First-principles data

Compound; Symmetry; Case; Method; Remark; Result
SrIn5; #216; -; PBEsol; -; mean density of states in a window of roughly ±0.4 eV centred on E_F 0.558 states/eV per atom
Hf2S; #194; Hf-site Mn (Mn_Hf), sublattice concentration 1/16; HSE03; -; "mean density of states in a window of roughly ±0.4 eV centred on E_F 0.268 states/eV per atom; spin polarization near E_F -1.00 %; net spin magnetic moment per cell 4.539 μ_B; largest single-site spin moment (m_max) 4.399 μ_B"
ZnGa8Al2; #65; Al-site Hg (Hg_Al), sublattice concentration 1/6; PBEsol; doubtful: it relaxed to a cell whose proportions differ from the given one's by over 8%; mean density of states in a window of roughly ±0.4 eV centred on E_F 0.380 states/eV per atom
Mo12SnPb3; Fm-3; -; r2SCAN; -; "mean density of states in a window of roughly ±0.4 eV centred on E_F 0.594 states/eV per atom; ΔE_mix vs. Pm-3n Mo3Sn and Pm-3n Mo3Pb -0.415 meV per atom"
IrNi2; #139; -; HISS; -; "mean density of states in a window of roughly ±0.4 eV centred on E_F 0.731 states/eV per atom; G_VRH 116.7 GPa; aggregate Young's modulus Y (VRH) 306.9 GPa; elastic tensor component C11 397.7 GPa; elastic tensor component C12 224.6 GPa; elastic tensor component C13 245.0 GPa"
bcc Cr; -; Re substitutional (Re_Cr), sublattice concentration 1/32; v2-sregTM; -; "mean density of states in a window of roughly ±0.4 eV centred on E_F 0.925 states/eV per atom; net spin magnetic moment per cell 0.030 μ_B; largest single-site spin moment (m_max) 0.024 μ_B"
ordered SnS1.25Te0.75; #156; S-site Cl (Cl_S) (site 4 of 5), sublattice concentration 1/15; mBEEF; -; mean density of states in a window of roughly ±0.4 eV centred on E_F 0.363 states/eV per atom
Ir; -; Ag substitutional (Ag_Ir), doped with 6.25% silver; HSE06; -; mean density of states in a window of roughly ±0.4 eV centred on E_F 0.664 states/eV per atom
Ti2Rh; I4/mmm; Ga substituting for Rh, 1 in 9; HSE06; -; mean density of states in a window of roughly ±0.4 eV centred on E_F 0.406 states/eV per atom
HfZr2; #189; Zr-site Ta (Ta_Zr) (next to 6 Hf and 6 Zr), doped with 6.25% tantalum; HSE06; -; mean density of states in a window of roughly ±0.4 eV centred on E_F 0.768 states/eV per atom
C15 TiCo2; Fd-3m; Ta substituting for Co, 1 in 16; HSE06; -; mean density of states in a window of roughly ±0.4 eV centred on E_F 0.836 states/eV per atom
SrPt3P; #12; neutral Pt self-interstitial (Pt_i), simulation box of 30 atoms; SCAN+rVV10; -; mean density of states in a window of roughly ±0.4 eV centred on E_F 0.293 states/eV per atom
MnFePd2Ni4; #25; -; PBEsol; -; "mean density of states in a window of roughly ±0.4 eV centred on E_F 0.885 states/eV per atom; spin polarization near E_F -22.49 %; largest single-site spin moment (m_max) 3.366 μ_B"
Y2IrSi2; C2/m; Mn substituting for Ir, 1 in 6; HSE06; -; mean density of states in a window of roughly ±0.4 eV centred on E_F 0.466 states/eV per atom
Ti4TaGe3; #140; neutral Ta vacancy (V_Ta), simulation box of 32 atoms; HSE06; -; mean density of states in a window of roughly ±0.4 eV centred on E_F 0.493 states/eV per atom
La2Au3AgSi4; P-4m2; neutral Si vacancy (site 2 of 3), 30-atom cell; HSE06; -; mean density of states in a window of roughly ±0.4 eV centred on E_F 0.292 states/eV per atom
ScCoTiSi2; C2/m; Mn substituting for Co, 1 in 6; TM; -; mean density of states in a window of roughly ±0.4 eV centred on E_F 0.650 states/eV per atom
Sr2MgIr4Sb3; #21; Ir-site Pt (Pt_Ir) (site 1 of 3), sublattice concentration 1/12; PBEsol; -; mean density of states in a window of roughly ±0.4 eV centred on E_F 0.543 states/eV per atom
ordered HfS0.75Se0.75Te0.5; #1; neutral S vacancy (V_S) (site 3 of 3), simulation box of 24 atoms; v2-sregTM; -; mean density of states in a window of roughly ±0.4 eV centred on E_F 0.335 states/eV per atom
ordered Ta0.75Nb0.25W; #47; -; HSE03; -; mean density of states in a window of roughly ±0.4 eV centred on E_F 0.684 states/eV per atom
Mn2CoB2; #65; Mn-site Ni (Ni_Mn), doped with 25% nickel; HSE06; -; "mean density of states in a window of roughly ±0.4 eV centred on E_F 0.260 states/eV per atom; spin polarization near E_F 11.67 %; net spin magnetic moment per cell 12.5 μ_B; largest single-site spin moment (m_max) 3.094 μ_B"
PtPd12Bi3; P4/mmm; neutral Pd vacancy (site 3 of 5), 32-atom cell; PBEsol; -; mean density of states in a window of roughly ±0.4 eV centred on E_F 0.760 states/eV per atom
YbPt3; #221; -; HSE06; -; mean density of states in a window of roughly ±0.4 eV centred on E_F 2.889 states/eV per atom
NbW2Mo5; #139; neutral W vacancy (V_W), simulation box of 32 atoms; r2SCAN; -; mean density of states in a window of roughly ±0.4 eV centred on E_F 0.582 states/eV per atom